Calculated properties

Within DFT (r2SCAN), LaRuP in P213 is found to have a CIELAB lightness L* of 79, a redness (a*) of 2, a b* (CIELAB color) of 4 and a CIELAB chroma C* of 5.